Calculated properties

r²SCAN predicts that Pd2CuSn (space group P4/mmm) has a plasma frequency of 6.41 eV, a rms Fermi velocity of 8.21 ×10⁵ m/s, a resistivity times mean free path of 10.3 ×10⁻¹⁶ Ω m², a lowest plasma frequency of 5.64 eV, a highest plasma frequency of 7.72 eV and a resistivity times mean free path along best axis of 7.31 ×10⁻¹⁶ Ω m².
r²SCAN predicts that monoclinic Rh2Zr3Hf2 (space group C2/m) has a plasma frequency of 3.00 eV, a rms Fermi velocity of 2.45 ×10⁵ m/s, a resistivity times mean free path of 14.9 ×10⁻¹⁶ Ω m², a lowest plasma frequency of 2.65 eV, a highest plasma frequency of 3.42 eV and a resistivity times mean free path along best axis of 12.1 ×10⁻¹⁶ Ω m².
r²SCAN gives orthorhombic In3Rh (space group Cmcm) a plasma frequency of 4.50 eV, a rms Fermi velocity of 7.08 ×10⁵ m/s, a resistivity times mean free path of 18.1 ×10⁻¹⁶ Ω m², a lowest plasma frequency of 3.92 eV, a highest plasma frequency of 5.00 eV and a resistivity times mean free path along best axis of 15.0 ×10⁻¹⁶ Ω m².
r²SCAN predicts that Pd3PtIn4 (space group R3) has a plasma frequency of 4.82 eV, a rms Fermi velocity of 7.22 ×10⁵ m/s, a resistivity times mean free path of 16.0 ×10⁻¹⁶ Ω m², a lowest plasma frequency of 4.71 eV, a highest plasma frequency of 5.04 eV and a resistivity times mean free path along best axis of 14.7 ×10⁻¹⁶ Ω m².
r2SCAN+rVV10 gives monoclinic Y6SbAs2Se3 (space group C2/m) a plasma frequency of 3.99 eV, a rms Fermi velocity of 6.73 ×10⁵ m/s, a resistivity times mean free path of 21.8 ×10⁻¹⁶ Ω m², a lowest plasma frequency of 3.49 eV, a highest plasma frequency of 4.36 eV and a resistivity times mean free path along best axis of 18.5 ×10⁻¹⁶ Ω m².
r²SCAN gives Ca3Ag3Sn (space group C2/m) a plasma frequency of 3.25 eV, a rms Fermi velocity of 4.78 ×10⁵ m/s, a resistivity times mean free path of 24.1 ×10⁻¹⁶ Ω m², a lowest plasma frequency of 2.03 eV, a highest plasma frequency of 3.90 eV and a resistivity times mean free path along best axis of 16.1 ×10⁻¹⁶ Ω m².
r²SCAN gives MgPdZnGa2 (space group P21/m) a plasma frequency of 4.78 eV, a rms Fermi velocity of 8.19 ×10⁵ m/s, a resistivity times mean free path of 19.0 ×10⁻¹⁶ Ω m², a lowest plasma frequency of 3.21 eV, a highest plasma frequency of 5.48 eV and a resistivity times mean free path along best axis of 15.3 ×10⁻¹⁶ Ω m².
r²SCAN gives orthorhombic Zn5Rh (space group Immm) a plasma frequency of 5.25 eV, a rms Fermi velocity of 8.65 ×10⁵ m/s, a resistivity times mean free path of 16.0 ×10⁻¹⁶ Ω m², a lowest plasma frequency of 4.02 eV, a highest plasma frequency of 6.39 eV and a resistivity times mean free path along best axis of 11.1 ×10⁻¹⁶ Ω m².
r2SCAN+rVV10 gives cubic Sn4Rb3Br12 (space group Im-3) a plasma frequency of 1.99 eV, a rms Fermi velocity of 6.46 ×10⁵ m/s and a resistivity times mean free path of 82.4 ×10⁻¹⁶ Ω m².
r²SCAN predicts that La3Zn2In2 (space group C2/m) has a plasma frequency of 2.77 eV, a rms Fermi velocity of 3.13 ×10⁵ m/s, a resistivity times mean free path of 22.0 ×10⁻¹⁶ Ω m², a lowest plasma frequency of 2.14 eV, a highest plasma frequency of 3.55 eV and a resistivity times mean free path along best axis of 14.8 ×10⁻¹⁶ Ω m².
r²SCAN predicts that trigonal Ta2LaBa3O9 (space group P-3m1) has a plasma frequency of 2.62 eV, a rms Fermi velocity of 4.01 ×10⁵ m/s, a resistivity times mean free path of 29.2 ×10⁻¹⁶ Ω m², a lowest plasma frequency of 2.47 eV, a highest plasma frequency of 2.69 eV and a resistivity times mean free path along best axis of 28.4 ×10⁻¹⁶ Ω m².
r²SCAN predicts that Sc2Pt4GaGe (space group Amm2) has a plasma frequency of 3.42 eV, a rms Fermi velocity of 5.07 ×10⁵ m/s, a resistivity times mean free path of 23.1 ×10⁻¹⁶ Ω m², a lowest plasma frequency of 2.38 eV, a highest plasma frequency of 4.64 eV and a resistivity times mean free path along best axis of 13.0 ×10⁻¹⁶ Ω m².